Computed values

At the transition-state theory on HSE06-D3(BJ)//r2SCAN+rVV10 level, the reaction O-H* + Y(MeCp)3 → O-Y(MeCp)2* + MeCpH (Y(MeCp)3 = tris(methylcyclopentadienyl)yttrium) at a full inhibitor layer of (dimethylamino)trimethylsilane (bound by SiMe3(NMe2) + H* → SiC3H9* + C2H7N; 2.8 per nm²) on amorphous SiO2 surface bearing 4.1 OH groups per nm² (1.45 nm² supercell, gas pressure 10 Pa) (remark: not checked against measurements; a product has no bond to the surface, and might desorb; a spectator ligand has slipped on or left its metal; one patch of a glass that a learned potential made; other bonds change too; the slab has a lower form; with estimated vibrations) shows a log10 of the site-normalized net reaction rate in s⁻¹ at 150 °C, with competing channels neglected of -33.8, a log10 of the site-normalized net reaction rate in s⁻¹ at 250 °C, with competing channels neglected of -27.8 and a log10 of the site-normalized net reaction rate in s⁻¹ at 350 °C, with competing channels neglected of -23.8.
At the transition-state theory on optB88-vdW//r2SCAN+rVV10 level, the reaction O-H* + Ru(EtCp)2 → O-Ru(EtCp)* + EtCpH (Ru(EtCp)2 = bis(ethylcyclopentadienyl)ruthenium) at a full inhibitor layer of (dimethylamino)trimethylsilane (bound by SiMe3(NMe2) + H* → SiC3H9* + C2H7N; 3.1 per nm²) on hydroxylated m-HfO2(-111) (2.3 terminal OH/nm², 2.3 bridging OH/nm²) (1.31 nm² supercell, gas pressure 10 Pa) (remark: not checked against measurements; crowded by its periodic images; from a constrained structure, not a true saddle; the final products' energy is unknown; with estimated vibrations) shows a log10 of the site-normalized net reaction rate in s⁻¹ at 150 °C, with competing channels neglected of -64.9, a log10 of the site-normalized net reaction rate in s⁻¹ at 250 °C, with competing channels neglected of -52.8 and a log10 of the site-normalized net reaction rate in s⁻¹ at 350 °C, with competing channels neglected of -44.5.
At the transition-state theory on rev-vdW-DF2//r2SCAN+rVV10 level, the reaction Ru(tmm)(CO)3 → Ru(tmm)(CO)2* + CO* (Ru(tmm)(CO)3 = tricarbonyl(trimethylenemethane)ruthenium) at a full inhibitor layer of aniline (bound by aniline → C6H6N* + ½ H2; 2.7 per nm²) on clean (110) facet of W (1.48 nm² supercell, gas pressure 10 Pa) (remark: not checked against measurements; the product can fall back, so it assumes a further step that takes 1 s; with estimated vibrations) shows a log10 of the site-normalized net reaction rate in s⁻¹ at 150 °C, with competing channels neglected of -2.2, a log10 of the site-normalized net reaction rate in s⁻¹ at 250 °C, with competing channels neglected of -5.0 and a log10 of the site-normalized net reaction rate in s⁻¹ at 350 °C, with competing channels neglected of -6.9.
At the transition-state theory on optB88-vdW//r2SCAN+rVV10 level, the reaction CCTBA → C12H9Co2O6* + H* (by C-H scission; CCTBA = dicobalt hexacarbonyl tert-butylacetylene) on clean (0001) facet of Co (1.47 nm² supercell, gas pressure 10 Pa) (remark: r2SCAN+rVV10 missed its lab check on sticking probabilities; with estimated vibrations) shows a log10 of the site-normalized net reaction rate in s⁻¹ at 150 °C, with competing channels neglected of 4.1, a log10 of the site-normalized net reaction rate in s⁻¹ at 250 °C, with competing channels neglected of 4.1, a log10 of the site-normalized net reaction rate in s⁻¹ at 350 °C, with competing channels neglected of 4.0 and a log10 of the site-normalized net reaction rate in s⁻¹ at 450 °C, with competing channels neglected of 4.0.
According to transition-state theory on optB88-vdW//r2SCAN+rVV10, the reaction C3H7O* + H2O → iPrOH + OH* at a full inhibitor layer of isopropanol (bound by iPrOH → C3H7O* + ½ H2; 3.4 per nm²) on clean (111) facet of Cu (1.48 nm² supercell, gas pressure 10 Pa) (remark: r2SCAN+rVV10 missed its lab check on layers' densities and losses) has a log10 of the site-normalized net reaction rate in s⁻¹ at 150 °C, with competing channels neglected of -0.4, a log10 of the site-normalized net reaction rate in s⁻¹ at 250 °C, with competing channels neglected of 0.9, a log10 of the site-normalized net reaction rate in s⁻¹ at 350 °C, with competing channels neglected of 1.7 and a log10 of the site-normalized net reaction rate in s⁻¹ at 450 °C, with competing channels neglected of 2.3.
At the transition-state theory on rev-vdW-DF2//r2SCAN+rVV10 level, the reaction Ge-H* + Ru(tmm)(CO)3 → Ge-Ru(CO)3(tmm·H)* (Ru(tmm)(CO)3 = tricarbonyl(trimethylenemethane)ruthenium) on Ge(100)-(2×1) with two H per dimer, one on each dimer atom (1.28 nm² supercell, gas pressure 10 Pa) (remark: this method missed its lab check on sticking probabilities) shows a log10 of the site-normalized net reaction rate in s⁻¹ at 150 °C, with competing channels neglected of -10.7, a log10 of the site-normalized net reaction rate in s⁻¹ at 250 °C, with competing channels neglected of -8.5, a log10 of the site-normalized net reaction rate in s⁻¹ at 350 °C, with competing channels neglected of -7.2 and a log10 of the site-normalized net reaction rate in s⁻¹ at 450 °C, with competing channels neglected of -7.6.
According to transition-state theory on optB88-vdW//r2SCAN+rVV10, the reaction HfCp2Me2 → C12H15Hf* + H* (by C-H scission; HfCp2Me2 = bis(cyclopentadienyl)dimethylhafnium) at a full inhibitor layer of acetylacetone (enol) (bound by Hacac → C5H7O2* + ½ H2; 2.5 per nm²) on bare Ru(0001) (1.57 nm² cell, gas at 10 Pa) (remark: not checked against measurements; assumes that the H is carried off; the inhibitors move aside, over an unknown barrier; with estimated vibrations) has a log10 of the site-normalized net reaction rate in s⁻¹ at 150 °C, with competing channels neglected of -9.1, a log10 of the site-normalized net reaction rate in s⁻¹ at 250 °C, with competing channels neglected of -8.1 and a log10 of the site-normalized net reaction rate in s⁻¹ at 350 °C, with competing channels neglected of -7.3.
According to transition-state theory on rev-vdW-DF2//r2SCAN+rVV10, the reaction [C6H5N]H* + MoO2Cl2 → [C6H5N]MoOCl2(OH)* at a full inhibitor layer of aniline (bound by aniline → C6H6N* + H*; 3.6 per nm²) on clean CoSi2(111) terminated by a Si-Co-Si trilayer (1.10 nm² supercell, gas pressure 10 Pa) (remark: not checked against measurements; an unconfirmed saddle; the product can fall back, so it assumes a further step that takes 1 s; with estimated vibrations) has a log10 of the site-normalized net reaction rate in s⁻¹ at 250 °C, with competing channels neglected of -13.8, a log10 of the site-normalized net reaction rate in s⁻¹ at 400 °C, with competing channels neglected of -13.9 and a log10 of the site-normalized net reaction rate in s⁻¹ at 550 °C, with competing channels neglected of -14.0.
At the transition-state theory on r2SCAN+rVV10 level, the reaction RuO4 → RuO3* + O* at a full inhibitor layer of butyltrihydroxysilane (bound by Si(nBu)(OH)3 → SiC4H11O3* + ½ H2; 5.6 per nm²) on pristine TiN(100) (1.78 nm² supercell, gas pressure 10 Pa) (remark: not checked against measurements; from a constrained structure, not a true saddle; the final products' energy is unknown; with estimated vibrations) shows a log10 of the site-normalized net reaction rate in s⁻¹ at 150 °C, with competing channels neglected of -29.1, a log10 of the site-normalized net reaction rate in s⁻¹ at 250 °C, with competing channels neglected of -23.7 and a log10 of the site-normalized net reaction rate in s⁻¹ at 350 °C, with competing channels neglected of -19.9.
According to transition-state theory on r2SCAN+rVV10, the reaction Si-H* + MoO2(acac)2 → Si-(MoO2(acac)2·H)* (MoO2(acac)2 = bis(acetylacetonato)dioxomolybdenum) on Si(100)-(2×1) with two H per dimer, one on each dimer atom (2.36 nm² supercell, gas pressure 10 Pa) (remark: this method missed its lab check on sticking probabilities; a spin crossing wasn't calculated; the path was followed in a higher electronic state) has a log10 of the site-normalized net reaction rate in s⁻¹ at 150 °C, with competing channels neglected of -5.4, a log10 of the site-normalized net reaction rate in s⁻¹ at 250 °C, with competing channels neglected of -4.7, a log10 of the site-normalized net reaction rate in s⁻¹ at 350 °C, with competing channels neglected of -4.3 and a log10 of the site-normalized net reaction rate in s⁻¹ at 450 °C, with competing channels neglected of -4.3.
At the transition-state theory on optB88-vdW//r2SCAN+rVV10 level, the reaction Ru(tmm)(CO)3 → Ru(tmm)(CO)2* + CO (Ru(tmm)(CO)3 = tricarbonyl(trimethylenemethane)ruthenium) at a full inhibitor layer of (dimethylamino)trimethylsilane (bound by SiMe3(NMe2) + H* → SiC3H9* + C2H7N; 2.8 per nm²) on hydroxyl-covered wurtzite ZnO(0001) (bridging OH coverage 5.6 nm⁻²) (1.44 nm² supercell, gas pressure 10 Pa) (remark: not checked against measurements; a structure isn't fully relaxed; from a constrained structure, not a true saddle; the final products' energy is unknown; the polar slab has an unscreened field; with estimated vibrations) shows a log10 of the site-normalized net reaction rate in s⁻¹ at 150 °C, with competing channels neglected of -36.6, a log10 of the site-normalized net reaction rate in s⁻¹ at 250 °C, with competing channels neglected of -29.9 and a log10 of the site-normalized net reaction rate in s⁻¹ at 350 °C, with competing channels neglected of -25.2.
At the transition-state theory on ωB97M-V//r2SCAN+rVV10 level, the reaction O-H* + RuCp2 → O-Ru(C5H5)* + CpH (RuCp2 = bis(cyclopentadienyl)ruthenium) on 4H-SiC(0001) with each outermost Si atom capped by a single OH (0.98 nm² supercell, gas pressure 10 Pa) (remark: r2SCAN+rVV10 missed its lab check on sticking probabilities; a lower path may exist; on the hexagonally stacked one of this polytype's two terraces) shows a log10 of the site-normalized net reaction rate in s⁻¹ at 150 °C, with competing channels neglected of -28.8, a log10 of the site-normalized net reaction rate in s⁻¹ at 250 °C, with competing channels neglected of -23.3, a log10 of the site-normalized net reaction rate in s⁻¹ at 350 °C, with competing channels neglected of -19.5 and a log10 of the site-normalized net reaction rate in s⁻¹ at 450 °C, with competing channels neglected of -16.8.
At the transition-state theory on rev-vdW-DF2//r2SCAN+rVV10 level, the reaction O-H* + HfCl4 → O-HfCl3* + HCl at a full inhibitor layer of bis(dimethylamino)dimethylsilane (bound by SiMe2(NMe2)2 + H* → SiC4H12N* + C2H7N; 2.0 per nm²), less one molecule per cell, on amorphous MoO3 with 4.1 OH per nm² (a model of molybdenum's native oxide) (1.46 nm² cell, gas at 10 Pa) (remark: not checked against measurements; an unconfirmed saddle; one patch of a glass that a learned potential made; with estimated vibrations) shows a log10 of the site-normalized net reaction rate in s⁻¹ at 150 °C, with competing channels neglected of 4.2, a log10 of the site-normalized net reaction rate in s⁻¹ at 250 °C, with competing channels neglected of 4.1 and a log10 of the site-normalized net reaction rate in s⁻¹ at 350 °C, with competing channels neglected of 3.8.
At the transition-state theory on ωB97M-V//r2SCAN+rVV10 level, the reaction N-H* + Ru(EtCp)2 → N-Ru(EtCp)* + EtCpH (Ru(EtCp)2 = bis(ethylcyclopentadienyl)ruthenium) at a full inhibitor layer of pinacolborane (bound by HBpin + H* → BC6H12O2* + H2; 1.7 per nm²), less one molecule per cell, on amorphous Si3N4 with 4.3 NH2 and 4.3 NH per 100 Å² of surface (1.16 nm² supercell, gas pressure 10 Pa) (remark: not checked against measurements; its edge-sharing tetrahedra may be unusually reactive; one patch of a glass that a learned potential made; the slab has a lower form; with estimated vibrations) shows a log10 of the site-normalized net reaction rate in s⁻¹ at 150 °C, with competing channels neglected of -20.8, a log10 of the site-normalized net reaction rate in s⁻¹ at 250 °C, with competing channels neglected of -16.5 and a log10 of the site-normalized net reaction rate in s⁻¹ at 350 °C, with competing channels neglected of -14.0.
According to transition-state theory on HSE06-D3(BJ)//r2SCAN+rVV10, the reaction [C4H9S]* + HfCl4 → Cl* + [C4H9S]HfCl3 at a full inhibitor layer of butanethiol (bound by BuSH + OH* → C4H9S* + H2O; 5.8 per nm²), less one molecule per cell, on hydroxylated hexagonal La2O3(0001), with 10.0 OH per nm² (1.20 nm² cell, gas at 10 Pa) (remark: not checked against measurements; from a constrained structure, not a true saddle; other bonds change too; the slab has a lower form; the surface has many forms, and lower ones may exist; the true top may be higher; with estimated vibrations) has a log10 of the site-normalized net reaction rate in s⁻¹ at 150 °C, with competing channels neglected of -4.1, a log10 of the site-normalized net reaction rate in s⁻¹ at 250 °C, with competing channels neglected of -3.8 and a log10 of the site-normalized net reaction rate in s⁻¹ at 350 °C, with competing channels neglected of -3.6.
At the transition-state theory on optB88-vdW//r2SCAN+rVV10 level, the reaction Mo(CO)6 → Mo(CO)5* + CO* on bare W-terminated WC(0001) (0.88 nm² supercell, gas pressure 10 Pa) (remark: r2SCAN+rVV10 missed its lab check on sticking probabilities; a lower path may exist; with estimated vibrations) shows a log10 of the site-normalized net reaction rate in s⁻¹ at 150 °C, with competing channels neglected of -35.2, a log10 of the site-normalized net reaction rate in s⁻¹ at 250 °C, with competing channels neglected of -25.8, a log10 of the site-normalized net reaction rate in s⁻¹ at 350 °C, with competing channels neglected of -19.5 and a log10 of the site-normalized net reaction rate in s⁻¹ at 450 °C, with competing channels neglected of -14.9.
According to transition-state theory on r2SCAN+rVV10, the reaction AlCl3 → AlCl* + Cl* + Cl* at a full inhibitor layer of (dimethylamino)trimethylsilane (bound by SiMe3(NMe2) → SiC5H14N* + ½ H2; 2.0 per nm²), less one molecule per cell, on clean (110) facet of Mo (1.54 nm² supercell, gas pressure 10 Pa) (remark: not checked against measurements; an upper limit; with estimated vibrations) has a log10 of the site-normalized net reaction rate in s⁻¹ at 150 °C, with competing channels neglected of 4.3, a log10 of the site-normalized net reaction rate in s⁻¹ at 250 °C, with competing channels neglected of 4.3 and a log10 of the site-normalized net reaction rate in s⁻¹ at 350 °C, with competing channels neglected of 4.3.
At the transition-state theory on r2SCAN+rVV10 level, the reaction [C6H5N]H* + HfCl4 → [C6H5N]HfCl3* + HCl at a full inhibitor layer of aniline (bound by aniline → C6H6N* + ½ H2; 2.4 per nm²) on clean (110) facet of Ta (1.23 nm² supercell, gas pressure 10 Pa) (remark: not checked against measurements; with estimated vibrations) shows a log10 of the site-normalized net reaction rate in s⁻¹ at 150 °C, with competing channels neglected of -4.5, a log10 of the site-normalized net reaction rate in s⁻¹ at 250 °C, with competing channels neglected of -3.9 and a log10 of the site-normalized net reaction rate in s⁻¹ at 350 °C, with competing channels neglected of -3.4.
At the transition-state theory on rev-vdW-DF2//r2SCAN+rVV10 level, the reaction [C6H5N]H* + Hf(NMe2)4 → [C6H5N]Hf(NMe2)3* + HNMe2 (Hf(NMe2)4 = tetrakis(dimethylamido)hafnium) at a full inhibitor layer of aniline (bound by aniline → C6H6N* + H*; 2.7 per nm²) on clean NiSi(010) (Pnma setting, b the shortest axis) (1.13 nm² supercell, gas pressure 10 Pa) (remark: not checked against measurements; an unconfirmed saddle; other bonds change too; the slab has a lower form; with estimated vibrations) shows a log10 of the site-normalized net reaction rate in s⁻¹ at 150 °C, with competing channels neglected of -13.0, a log10 of the site-normalized net reaction rate in s⁻¹ at 250 °C, with competing channels neglected of -11.9 and a log10 of the site-normalized net reaction rate in s⁻¹ at 350 °C, with competing channels neglected of -11.1.